Relaxed structures from a DFT study of Ru substituting for W at the coincidence interface of tetragonal WSi2(110) with Si-terminated 3C-SiC(111)

They can include metastable forms and reference structures, such as a clean host or a free molecule. Learned potentials proposed many of the starting structures, and made any amorphous part.

A periodic cell (C36RuSi84W23), relaxed in r2SCAN with the first 30 atoms held:
144
Lattice="9.0288 0 0 4.4595 7.8506 0 -0.4558 -0.2653 24.1476" pbc="T T T"
Si -0.055 -0.036 20.827
Si 7.448 2.585 20.827
Si 1.467 2.605 20.884
Si 4.468 2.589 20.877
Si 2.936 5.221 20.877
Si 5.922 5.197 20.877
Si 2.953 -0.04 21.004
Si 5.972 -0.029 20.993
Si 8.93 5.203 21.004
C 8.975 1.719 21.373
C 4.418 4.322 21.438
C 2.96 1.753 21.627
C 5.986 1.76 21.574
C 7.391 4.273 21.568
C 10.493 4.323 21.627
C 5.844 6.931 21.568
C 8.92 6.942 21.581
C 11.993 6.951 21.574
Si 8.912 1.683 23.246
Si 4.374 4.296 23.319
Si 4.36 1.635 23.593
W 6.633 2.965 23.634
Si 11.082 5.598 23.593
W 4.332 6.918 23.634
Si 2.108 0.339 23.692
Si 6.671 0.378 23.738
W 2.113 2.98 23.669
Si 8.842 4.28 23.692
Si 6.616 5.601 23.697
W 8.863 6.909 23.809
Si 1.454 2.597 1.696
Si 5.958 2.609 1.727
Si 3.677 3.891 1.692
Si 8.196 3.871 1.748
Si 3.688 6.508 1.727
Si 5.892 7.83 1.747
W 3.71 1.28 1.806
W 8.225 1.283 1.814
W 5.933 5.204 1.79
W 10.451 5.209 1.806
Si 8.184 6.514 1.812
Si 10.44 7.827 1.811
Si 2.59 0.634 4.028
Si 7.115 0.638 4.034
Si 4.825 1.933 4.031
Si 9.343 1.934 4.04
W 2.566 3.245 4.044
W 7.078 3.245 4.046
Si 4.816 4.555 4.02
Si 9.337 4.555 4.028
Si 7.046 5.852 4.026
Si 11.57 5.857 4.031
W 4.795 7.168 4.045
W 9.31 7.17 4.069
Si 1.452 -0.026 6.303
Si 5.971 -0.028 6.322
W 3.709 1.284 6.31
W 8.225 1.284 6.312
Si 1.451 2.596 6.31
Si 5.965 2.591 6.304
Si 3.675 3.89 6.306
Si 8.201 3.892 6.303
W 5.936 5.207 6.295
W 10.454 5.207 6.31
Si 3.676 6.524 6.305
Si 8.197 6.523 6.313
Si 4.807 4.55 8.538
Si 7.064 5.863 8.544
Si 2.595 0.638 8.59
Si 7.11 0.635 8.639
Si 4.825 1.928 8.6
Si 9.347 1.937 8.633
W 2.567 3.246 8.576
W 7.076 3.254 8.55
Si 9.342 4.558 8.59
Si 11.565 5.86 8.6
W 4.801 7.163 8.55
W 9.309 7.17 8.581
Ru 5.937 5.208 10.634
Si 1.464 -0.003 10.784
W 3.717 1.274 10.828
W 8.218 1.28 10.808
Si 5.96 2.613 10.805
Si 3.665 3.885 10.822
Si 8.226 3.891 10.784
W 10.45 5.22 10.828
Si 3.692 6.508 10.805
Si 8.18 6.513 10.821
Si 5.975 -0.026 11.036
Si 1.451 2.597 11.131
Si 5.946 5.212 13.126
Si -0.081 0.026 13.267
Si 3.035 0.056 13.281
Si 4.403 2.51 13.265
Si 7.489 2.533 13.267
Si 2.835 5.205 13.265
Si 9.054 5.227 13.281
Si 5.981 -0.023 13.368
Si 1.445 2.592 13.458
C 4.424 4.326 13.802
C 7.475 4.338 13.821
C 5.941 6.973 13.822
C 5.957 1.726 13.956
C 8.967 1.715 14.046
C 11.95 6.942 13.956
C 8.943 6.956 13.983
C 2.944 1.726 14.081
C 10.461 4.323 14.081
Si 5.956 1.718 15.842
Si 4.434 4.332 15.753
Si 7.463 4.339 15.779
Si 11.942 6.946 15.842
Si 5.936 6.961 15.779
Si 2.959 1.719 15.92
Si 8.965 1.714 15.904
Si 10.463 4.34 15.92
Si 8.939 6.954 15.862
C 5.945 3.475 16.42
C 4.436 6.068 16.42
C 1.453 0.83 16.505
C 4.47 0.835 16.527
C 7.453 0.834 16.491
C 2.963 3.475 16.502
C 8.946 3.469 16.505
C 7.432 6.076 16.463
C 10.44 6.09 16.527
Si 5.945 3.467 18.325
Si 4.429 6.072 18.325
Si 1.455 0.837 18.382
Si 4.464 0.827 18.415
Si 7.455 0.835 18.367
Si 2.955 3.47 18.37
Si 8.953 3.467 18.382
Si 7.436 6.079 18.385
Si 10.431 6.088 18.415
C -0.057 -0.042 18.959
C 1.454 2.597 18.996
C 4.454 2.578 18.999
C 7.442 2.586 18.959
C 2.92 5.215 18.999
C 5.931 5.203 18.986
C 2.946 -0.03 19.07
C 5.976 -0.026 19.08
C 8.935 5.191 19.07

A periodic cell (C36RuSi84W23), relaxed in r2SCAN with the first 30 atoms held:
144
Lattice="9.0288 0 0 4.4595 7.8506 0 -0.4558 -0.2653 24.1476" pbc="T T T"
Si -0.055 -0.036 20.827
Si 7.448 2.585 20.827
Si 1.467 2.605 20.884
Si 4.468 2.589 20.877
Si 2.936 5.221 20.877
Si 5.922 5.197 20.877
Si 2.953 -0.04 21.004
Si 5.972 -0.029 20.993
Si 8.93 5.203 21.004
C 8.975 1.719 21.373
C 4.418 4.322 21.438
C 2.96 1.753 21.627
C 5.986 1.76 21.574
C 7.391 4.273 21.568
C 10.493 4.323 21.627
C 5.844 6.931 21.568
C 8.92 6.942 21.581
C 11.993 6.951 21.574
Si 8.912 1.683 23.246
Si 4.374 4.296 23.319
Si 4.36 1.635 23.593
W 6.633 2.965 23.634
Si 11.082 5.598 23.593
W 4.332 6.918 23.634
Si 2.108 0.339 23.692
Si 6.671 0.378 23.738
W 2.113 2.98 23.669
Si 8.842 4.28 23.692
Si 6.616 5.601 23.697
W 8.863 6.909 23.809
Si 1.452 2.595 1.695
Si 5.957 2.607 1.726
Si 3.675 3.889 1.692
Si 8.195 3.869 1.747
Si 3.687 6.506 1.726
Si 5.891 7.828 1.747
W 3.709 1.278 1.805
W 8.224 1.281 1.813
W 5.932 5.202 1.789
W 10.45 5.207 1.805
Si 8.182 6.512 1.811
Si 10.439 7.825 1.81
Si 2.588 0.63 4.027
Si 7.113 0.634 4.031
Si 4.822 1.93 4.029
Si 9.34 1.93 4.037
W 2.562 3.24 4.043
W 7.075 3.243 4.043
Si 4.813 4.551 4.021
Si 9.334 4.552 4.027
Si 7.044 5.849 4.027
Si 11.568 5.852 4.029
W 4.793 7.163 4.043
W 9.309 7.167 4.068
Si 1.452 -0.033 6.303
Si 5.968 -0.033 6.321
W 3.703 1.279 6.309
W 8.221 1.278 6.298
Si 1.445 2.59 6.309
Si 5.957 2.587 6.302
Si 3.667 3.883 6.307
Si 8.197 3.891 6.303
W 5.932 5.201 6.297
W 10.45 5.2 6.309
Si 3.671 6.514 6.302
Si 8.197 6.52 6.312
W 7.085 3.223 8.542
Si 4.791 4.536 8.54
Si 7.072 5.863 8.549
W 4.782 7.179 8.543
Si 2.589 0.632 8.599
Si 7.101 0.626 8.609
Si 4.822 1.919 8.608
Si 9.341 1.929 8.612
W 2.536 3.224 8.59
Si 9.338 4.55 8.599
Si 11.56 5.856 8.607
W 9.333 7.18 8.583
Ru 8.211 1.271 10.737
W 5.934 5.201 10.655
Si 1.47 -0.051 10.785
W 3.712 1.267 10.839
Si 5.955 2.624 10.819
Si 3.665 3.88 10.841
Si 8.192 3.913 10.785
W 10.445 5.213 10.838
Si 3.705 6.491 10.82
Si 8.173 6.504 10.85
Si 5.995 -0.019 11.016
Si 1.417 2.573 11.104
Si 5.948 5.212 13.164
Si -0.062 0.014 13.288
Si 3.041 0.056 13.28
Si 4.395 2.521 13.254
Si 7.489 2.554 13.289
Si 2.841 5.191 13.254
Si 9.058 5.231 13.28
Si 5.98 -0.024 13.353
Si 1.453 2.596 13.446
C 4.421 4.323 13.831
C 5.96 1.73 13.932
C 7.489 4.341 13.853
C 11.954 6.942 13.932
C 5.952 6.982 13.853
C 8.968 1.715 14.018
C 8.95 6.96 13.985
C 2.946 1.728 14.079
C 10.464 4.323 14.079
Si 5.962 1.723 15.836
Si 4.433 4.331 15.761
Si 7.472 4.34 15.795
Si 11.95 6.948 15.836
Si 5.942 6.968 15.794
Si 2.962 1.724 15.918
Si 8.973 1.718 15.895
Si 10.469 4.339 15.918
Si 8.944 6.956 15.86
C 5.949 3.477 16.424
C 4.439 6.071 16.423
C 1.456 0.838 16.508
C 4.476 0.84 16.521
C 7.459 0.837 16.479
C 2.964 3.475 16.51
C 8.954 3.467 16.508
C 7.439 6.08 16.47
C 10.447 6.092 16.521
Si 5.947 3.467 18.326
Si 4.43 6.074 18.326
Si 1.457 0.841 18.384
Si 4.468 0.83 18.412
Si 7.459 0.837 18.362
Si 2.956 3.471 18.374
Si 8.957 3.466 18.384
Si 7.44 6.081 18.388
Si 10.435 6.09 18.412
C -0.055 -0.04 18.958
C 1.457 2.598 19.001
C 4.456 2.579 19
C 7.445 2.587 18.958
C 2.922 5.216 19
C 5.934 5.204 18.986
C 2.948 -0.028 19.068
C 5.979 -0.025 19.076
C 8.939 5.192 19.068

A periodic cell (C36RuSi84W23), relaxed in r2SCAN with the first 30 atoms held:
144
Lattice="9.0288 0 0 4.4595 7.8506 0 -0.4558 -0.2653 24.1476" pbc="T T T"
Si -0.055 -0.036 20.827
Si 7.448 2.585 20.827
Si 1.467 2.605 20.884
Si 4.468 2.589 20.877
Si 2.936 5.221 20.877
Si 5.922 5.197 20.877
Si 2.953 -0.04 21.004
Si 5.972 -0.029 20.993
Si 8.93 5.203 21.004
C 8.975 1.719 21.373
C 4.418 4.322 21.438
C 2.96 1.753 21.627
C 5.986 1.76 21.574
C 7.391 4.273 21.568
C 10.493 4.323 21.627
C 5.844 6.931 21.568
C 8.92 6.942 21.581
C 11.993 6.951 21.574
Si 8.912 1.683 23.246
Si 4.374 4.296 23.319
Si 4.36 1.635 23.593
W 6.633 2.965 23.634
Si 11.082 5.598 23.593
W 4.332 6.918 23.634
Si 2.108 0.339 23.692
Si 6.671 0.378 23.738
W 2.113 2.98 23.669
Si 8.842 4.28 23.692
Si 6.616 5.601 23.697
W 8.863 6.909 23.809
Si 1.454 2.597 1.697
Si 5.958 2.609 1.727
Si 3.678 3.891 1.693
Si 8.197 3.871 1.748
Si 3.689 6.508 1.727
Si 5.892 7.83 1.748
W 3.71 1.28 1.806
W 8.226 1.283 1.814
W 5.934 5.204 1.79
W 10.452 5.209 1.805
Si 8.184 6.514 1.812
Si 10.441 7.827 1.812
Si 2.591 0.633 4.032
Si 7.116 0.638 4.033
Si 4.826 1.933 4.034
Si 9.343 1.933 4.04
W 2.566 3.243 4.042
W 7.079 3.246 4.047
Si 4.816 4.554 4.022
Si 9.338 4.556 4.029
Si 7.047 5.853 4.027
Si 11.57 5.856 4.032
W 4.795 7.167 4.047
W 9.312 7.171 4.067
Si 1.452 -0.029 6.309
Si 5.974 -0.026 6.323
W 3.709 1.283 6.312
W 8.226 1.284 6.308
Si 1.448 2.592 6.308
Si 5.966 2.593 6.308
Si 3.675 3.888 6.308
Si 8.202 3.894 6.307
W 5.937 5.207 6.294
W 10.455 5.206 6.307
Si 3.676 6.522 6.308
Si 8.199 6.524 6.314
Si 4.801 4.545 8.535
Si 7.074 5.871 8.547
Si 2.59 0.639 8.602
Si 7.109 0.632 8.646
Si 4.829 1.924 8.608
Si 9.347 1.937 8.64
W 2.555 3.247 8.576
W 7.098 3.246 8.553
Si 9.345 4.554 8.588
Si 11.563 5.863 8.599
W 4.782 7.169 8.554
W 9.324 7.17 8.578
W 5.94 5.207 10.653
Si 1.465 -0.027 10.821
W 3.717 1.274 10.839
W 8.22 1.279 10.815
Si 5.965 2.616 10.843
Si 3.697 3.874 10.794
Si 8.19 3.898 10.814
Ru 10.452 5.218 10.78
Si 8.151 6.518 10.814
Si 3.72 6.511 10.85
Si 5.979 -0.046 11.006
Si 1.457 2.609 11.1
Si 5.943 5.217 13.162
Si -0.069 0.039 13.259
Si 5.979 -0.019 13.345
Si 3.02 0.06 13.276
Si 4.4 2.509 13.257
Si 7.496 2.53 13.262
Si 2.855 5.204 13.282
Si 9.027 5.229 13.308
Si 1.446 2.593 13.438
C 4.418 4.318 13.826
C 7.476 4.33 13.849
C 5.957 1.724 13.947
C 11.951 6.946 13.933
C 5.938 6.983 13.853
C 8.975 1.722 14.049
C 10.459 4.335 14.048
C 8.94 6.96 13.967
C 2.941 1.729 14.077
Si 5.957 1.717 15.834
Si 4.429 4.329 15.764
Si 7.466 4.337 15.793
Si 11.944 6.945 15.834
Si 5.935 6.968 15.788
Si 2.956 1.719 15.916
Si 8.972 1.716 15.902
Si 10.462 4.341 15.908
Si 8.937 6.952 15.858
C 5.944 3.472 16.422
C 4.434 6.068 16.422
C 1.454 0.834 16.514
C 4.47 0.835 16.519
C 7.455 0.833 16.482
C 2.955 3.475 16.501
C 8.952 3.47 16.507
C 7.433 6.077 16.467
C 10.441 6.09 16.517
Si 5.945 3.466 18.326
Si 4.427 6.073 18.326
Si 1.455 0.839 18.386
Si 4.464 0.826 18.412
Si 7.456 0.834 18.362
Si 2.951 3.47 18.37
Si 8.956 3.467 18.383
Si 7.437 6.08 18.387
Si 10.431 6.088 18.412
C -0.057 -0.042 18.959
C 1.455 2.598 19
C 4.453 2.578 18.996
C 7.443 2.586 18.956
C 2.919 5.215 18.998
C 5.931 5.202 18.985
C 2.946 -0.03 19.07
C 5.976 -0.026 19.076
C 8.936 5.192 19.069

A periodic cell (C36RuSi84W23), relaxed in r2SCAN with the first 30 atoms held:
144
Lattice="9.0288 0 0 4.4595 7.8506 0 -0.4558 -0.2653 24.1476" pbc="T T T"
Si -0.055 -0.036 20.827
Si 7.448 2.585 20.827
Si 1.467 2.605 20.884
Si 4.468 2.589 20.877
Si 2.936 5.221 20.877
Si 5.922 5.197 20.877
Si 2.953 -0.04 21.004
Si 5.972 -0.029 20.993
Si 8.93 5.203 21.004
C 8.975 1.719 21.373
C 4.418 4.322 21.438
C 2.96 1.753 21.627
C 5.986 1.76 21.574
C 7.391 4.273 21.568
C 10.493 4.323 21.627
C 5.844 6.931 21.568
C 8.92 6.942 21.581
C 11.993 6.951 21.574
Si 8.912 1.683 23.246
Si 4.374 4.296 23.319
Si 4.36 1.635 23.593
W 6.633 2.965 23.634
Si 11.082 5.598 23.593
W 4.332 6.918 23.634
Si 2.108 0.339 23.692
Si 6.671 0.378 23.738
W 2.113 2.98 23.669
Si 8.842 4.28 23.692
Si 6.616 5.601 23.697
W 8.863 6.909 23.809
Si 1.455 2.594 1.694
Si 5.96 2.605 1.727
Si 3.679 3.887 1.691
Si 8.198 3.867 1.748
Si 3.691 6.505 1.726
Si 5.893 7.826 1.747
W 3.711 1.276 1.805
W 8.227 1.279 1.813
W 5.935 5.201 1.788
W 10.453 5.206 1.805
Si 8.185 6.51 1.811
Si 10.441 7.824 1.809
Si 2.593 0.628 4.026
Si 7.117 0.633 4.031
Si 4.827 1.926 4.029
Si 9.345 1.928 4.037
W 2.568 3.238 4.042
W 7.08 3.24 4.046
Si 4.819 4.547 4.018
Si 9.341 4.55 4.026
Si 7.05 5.845 4.024
Si 11.573 5.85 4.029
W 4.798 7.16 4.045
W 9.314 7.164 4.066
Si 1.459 -0.034 6.3
Si 5.98 -0.038 6.32
W 3.705 1.271 6.308
W 8.236 1.262 6.311
Si 1.452 2.582 6.307
Si 5.968 2.583 6.303
Si 3.675 3.884 6.301
Si 8.205 3.884 6.303
W 5.931 5.212 6.301
W 10.463 5.201 6.308
Si 3.677 6.512 6.301
Si 8.201 6.519 6.308
W 2.559 3.227 8.549
W 7.088 3.23 8.52
Si 4.804 4.508 8.53
Si 7.1 5.845 8.538
Ru 4.799 7.164 8.503
Si 2.604 0.632 8.606
Si 7.109 0.631 8.634
Si 4.837 1.915 8.604
Si 9.348 1.933 8.632
Si 9.342 4.541 8.598
Si 11.562 5.846 8.611
W 9.33 7.167 8.55
W 5.924 5.229 10.614
Si 1.474 -0.04 10.84
W 8.239 1.242 10.78
W 3.714 1.27 10.816
Si 5.97 2.621 10.829
Si 3.671 3.88 10.819
Si 8.197 3.896 10.807
W 10.454 5.212 10.816
Si 8.179 6.502 10.824
Si 3.701 6.49 10.854
Si 5.979 -0.035 11.031
Si 1.453 2.583 11.122
Si 5.943 5.214 13.151
Si -0.083 0.04 13.271
Si 3.024 0.057 13.284
Si 4.4 2.518 13.26
Si 7.491 2.542 13.27
Si 2.839 5.207 13.265
Si 9.043 5.227 13.282
Si 5.977 -0.021 13.367
Si 1.445 2.599 13.46
C 4.417 4.325 13.823
C 7.476 4.338 13.846
C 5.934 6.984 13.842
C 5.955 1.73 13.948
C 8.966 1.725 14.05
C 11.947 6.948 13.954
C 8.937 6.959 13.98
C 2.944 1.73 14.077
C 10.459 4.332 14.077
Si 5.956 1.722 15.839
Si 4.43 4.332 15.759
Si 7.463 4.341 15.787
Si 11.942 6.95 15.841
Si 5.933 6.969 15.787
Si 2.958 1.723 15.919
Si 8.966 1.721 15.906
Si 10.461 4.344 15.919
Si 8.935 6.956 15.86
C 5.943 3.477 16.425
C 4.433 6.071 16.425
C 1.452 0.837 16.511
C 4.469 0.838 16.525
C 7.453 0.838 16.49
C 2.958 3.477 16.507
C 8.948 3.473 16.512
C 7.43 6.081 16.468
C 10.439 6.094 16.526
Si 5.944 3.468 18.326
Si 4.427 6.074 18.326
Si 1.455 0.84 18.384
Si 4.463 0.829 18.413
Si 7.455 0.837 18.366
Si 2.953 3.472 18.372
Si 8.954 3.47 18.385
Si 7.435 6.081 18.386
Si 10.43 6.091 18.414
C -0.058 -0.04 18.961
C 1.454 2.599 19.002
C 4.453 2.58 19.001
C 7.442 2.588 18.961
C 2.918 5.217 19.001
C 5.931 5.205 18.988
C 2.945 -0.028 19.072
C 5.975 -0.024 19.081
C 8.935 5.194 19.072

A periodic cell (C36RuSi84W23), relaxed in r2SCAN with the first 30 atoms held:
144
Lattice="9.0288 0 0 4.4595 7.8506 0 -0.4558 -0.2653 24.1476" pbc="T T T"
Si -0.055 -0.036 20.827
Si 7.448 2.585 20.827
Si 1.467 2.605 20.884
Si 4.468 2.589 20.877
Si 2.936 5.221 20.877
Si 5.922 5.197 20.877
Si 2.953 -0.04 21.004
Si 5.972 -0.029 20.993
Si 8.93 5.203 21.004
C 8.975 1.719 21.373
C 4.418 4.322 21.438
C 2.96 1.753 21.627
C 5.986 1.76 21.574
C 7.391 4.273 21.568
C 10.493 4.323 21.627
C 5.844 6.931 21.568
C 8.92 6.942 21.581
C 11.993 6.951 21.574
Si 8.912 1.683 23.246
Si 4.374 4.296 23.319
Si 4.36 1.635 23.593
W 6.633 2.965 23.634
Si 11.082 5.598 23.593
W 4.332 6.918 23.634
Si 2.108 0.339 23.692
Si 6.671 0.378 23.738
W 2.113 2.98 23.669
Si 8.842 4.28 23.692
Si 6.616 5.601 23.697
W 8.863 6.909 23.809
Si 1.435 -0.019 1.743
Si 1.456 2.599 1.692
Si 5.961 2.61 1.723
Si 3.68 3.893 1.687
Si 8.199 3.873 1.744
Si 3.691 6.51 1.723
W 3.713 1.282 1.8
W 8.229 1.286 1.808
W 5.936 5.206 1.785
W 10.455 5.21 1.8
Si 8.186 6.516 1.809
Si 10.443 7.829 1.808
Si 2.595 0.635 4.022
Si 7.122 0.642 4.024
Si 4.832 1.935 4.024
Si 9.347 1.936 4.029
W 2.57 3.247 4.032
W 7.083 3.248 4.039
Si 4.822 4.558 4.01
Si 9.34 4.56 4.022
Si 7.051 5.855 4.017
Si 11.575 5.862 4.024
W 4.8 7.171 4.039
W 9.317 7.174 4.06
Si 1.459 -0.02 6.296
Si 5.979 -0.024 6.314
W 3.708 1.3 6.303
W 8.236 1.291 6.299
Si 1.448 2.594 6.288
Si 5.969 2.598 6.298
Si 3.687 3.897 6.28
Si 8.209 3.895 6.297
W 5.938 5.208 6.283
W 10.468 5.199 6.303
Si 3.684 6.524 6.298
Si 8.206 6.528 6.303
W 7.093 3.242 8.521
Ru 2.588 3.258 8.472
Si 4.814 4.554 8.522
Si 7.083 5.875 8.541
W 4.8 7.183 8.521
W 9.326 7.18 8.54
Si 2.601 0.632 8.584
Si 7.114 0.637 8.636
Si 4.843 1.924 8.596
Si 9.357 1.943 8.628
Si 9.34 4.567 8.584
Si 11.571 5.877 8.596
W 5.936 5.207 10.627
Si 1.465 -0.017 10.805
W 3.701 1.311 10.793
W 8.232 1.288 10.798
Si 5.963 2.634 10.836
Si 3.659 3.881 10.811
Si 8.214 3.9 10.805
W 10.473 5.188 10.792
Si 3.712 6.501 10.836
Si 8.177 6.511 10.823
Si 5.972 -0.027 11.015
Si 1.438 2.589 11.205
Si 5.939 5.208 13.154
Si -0.083 0.03 13.274
Si 3.021 0.049 13.293
Si 4.39 2.511 13.269
Si 7.491 2.529 13.274
Si 2.829 5.193 13.269
Si 9.041 5.219 13.293
Si 5.975 -0.026 13.358
Si 1.429 2.583 13.496
C 4.409 4.318 13.824
C 7.474 4.328 13.849
C 5.932 6.977 13.849
C 5.949 1.722 13.948
C 11.942 6.938 13.948
C 8.937 6.953 13.978
C 2.942 1.718 14.091
C 8.953 1.707 14.075
C 10.453 4.325 14.091
Si 5.95 1.715 15.84
Si 4.424 4.326 15.761
Si 7.461 4.333 15.79
Si 11.936 6.942 15.84
Si 5.931 6.963 15.79
Si 2.955 1.714 15.928
Si 8.958 1.709 15.921
Si 10.456 4.338 15.929
Si 8.933 6.95 15.862
C 5.939 3.471 16.425
C 4.429 6.065 16.425
C 1.448 0.83 16.52
C 4.467 0.831 16.531
C 7.443 0.828 16.497
C 2.954 3.47 16.511
C 8.943 3.465 16.52
C 7.428 6.074 16.47
C 10.435 6.089 16.531
Si 5.942 3.464 18.326
Si 4.425 6.071 18.326
Si 1.452 0.836 18.389
Si 4.462 0.824 18.417
Si 7.45 0.832 18.369
Si 2.951 3.468 18.375
Si 8.951 3.466 18.389
Si 7.434 6.077 18.387
Si 10.427 6.088 18.417
C -0.061 -0.043 18.962
C 1.453 2.596 19.004
C 4.451 2.576 19.002
C 7.439 2.584 18.962
C 2.916 5.213 19.002
C 5.929 5.201 18.988
C 2.943 -0.032 19.075
C 5.973 -0.028 19.085
C 8.933 5.191 19.075

A periodic cell (C36RuSi84W23), relaxed in r2SCAN with the first 30 atoms held:
144
Lattice="9.0288 0 0 4.4595 7.8506 0 -0.4558 -0.2653 24.1476" pbc="T T T"
Si -0.055 -0.036 20.827
Si 7.448 2.585 20.827
Si 1.467 2.605 20.884
Si 4.468 2.589 20.877
Si 2.936 5.221 20.877
Si 5.922 5.197 20.877
Si 2.953 -0.04 21.004
Si 5.972 -0.029 20.993
Si 8.93 5.203 21.004
C 8.975 1.719 21.373
C 4.418 4.322 21.438
C 2.96 1.753 21.627
C 5.986 1.76 21.574
C 7.391 4.273 21.568
C 10.493 4.323 21.627
C 5.844 6.931 21.568
C 8.92 6.942 21.581
C 11.993 6.951 21.574
Si 8.912 1.683 23.246
Si 4.374 4.296 23.319
Si 4.36 1.635 23.593
W 6.633 2.965 23.634
Si 11.082 5.598 23.593
W 4.332 6.918 23.634
Si 2.108 0.339 23.692
Si 6.671 0.378 23.738
W 2.113 2.98 23.669
Si 8.842 4.28 23.692
Si 6.616 5.601 23.697
W 8.863 6.909 23.809
Si 1.454 2.595 1.694
Si 5.958 2.607 1.723
Si 3.678 3.889 1.691
Si 8.197 3.869 1.744
Si 3.689 6.506 1.723
Si 5.892 7.829 1.744
W 3.71 1.278 1.802
W 8.226 1.281 1.81
W 5.934 5.203 1.786
W 10.452 5.207 1.801
Si 8.184 6.513 1.809
Si 10.44 7.825 1.808
Si 2.59 0.632 4.024
Si 7.117 0.636 4.025
Si 4.826 1.932 4.026
Si 9.343 1.931 4.034
W 2.565 3.241 4.038
W 7.079 3.242 4.041
Si 4.817 4.551 4.013
Si 9.337 4.551 4.024
Si 7.046 5.849 4.018
Si 11.573 5.853 4.026
W 4.796 7.164 4.041
W 9.312 7.168 4.062
Si 1.457 -0.033 6.3
Si 5.981 -0.027 6.305
W 3.716 1.268 6.306
W 8.221 1.277 6.302
Si 1.45 2.591 6.303
Si 5.966 2.585 6.299
Si 3.674 3.885 6.298
Si 8.201 3.893 6.3
W 5.943 5.206 6.287
W 10.448 5.214 6.306
Si 3.675 6.521 6.299
Si 8.194 6.516 6.294
W 2.56 3.236 8.543
W 7.085 3.234 8.524
Si 4.8 4.54 8.532
Si 7.072 5.862 8.538
W 4.793 7.172 8.524
Ru 9.311 7.166 8.482
Si 2.586 0.639 8.591
Si 7.11 0.63 8.636
Si 4.828 1.932 8.595
Si 9.349 1.933 8.632
Si 9.343 4.541 8.591
Si 11.575 5.852 8.595
W 5.949 5.209 10.632
Si 1.472 -0.044 10.815
W 3.74 1.243 10.794
W 8.215 1.273 10.798
Si 5.971 2.616 10.835
Si 3.671 3.883 10.813
Si 8.2 3.91 10.816
W 10.438 5.246 10.794
Si 3.705 6.508 10.835
Si 8.178 6.507 10.85
Si 5.995 -0.02 11.092
Si 1.463 2.598 11.102
Si 5.951 5.213 13.159
Si -0.07 0.026 13.272
Si 3.033 0.046 13.292
Si 4.407 2.517 13.266
Si 7.496 2.54 13.272
Si 2.844 5.202 13.266
Si 9.046 5.228 13.293
Si 5.991 -0.018 13.396
Si 1.449 2.593 13.447
C 4.42 4.323 13.827
C 7.482 4.335 13.856
C 5.943 6.978 13.855
C 5.96 1.735 13.963
C 8.974 1.718 14.045
C 11.959 6.94 13.963
C 8.946 6.957 13.991
C 2.948 1.725 14.07
C 10.463 4.326 14.071
Si 5.959 1.724 15.847
Si 4.433 4.33 15.763
Si 7.467 4.338 15.793
Si 11.949 6.944 15.847
Si 5.938 6.965 15.793
Si 2.96 1.719 15.916
Si 8.971 1.717 15.904
Si 10.464 4.339 15.916
Si 8.939 6.953 15.868
C 5.946 3.477 16.432
C 4.439 6.067 16.432
C 1.456 0.834 16.513
C 4.472 0.837 16.528
C 7.457 0.835 16.49
C 2.96 3.473 16.505
C 8.952 3.469 16.513
C 7.434 6.077 16.475
C 10.443 6.089 16.528
Si 5.946 3.467 18.329
Si 4.43 6.072 18.329
Si 1.457 0.839 18.385
Si 4.465 0.828 18.415
Si 7.457 0.836 18.366
Si 2.954 3.47 18.372
Si 8.956 3.467 18.385
Si 7.438 6.079 18.39
Si 10.432 6.088 18.416
C -0.056 -0.041 18.962
C 1.456 2.598 19.003
C 4.455 2.579 19.002
C 7.444 2.587 18.962
C 2.92 5.214 19.002
C 5.933 5.203 18.991
C 2.947 -0.029 19.074
C 5.977 -0.026 19.08
C 8.937 5.192 19.074
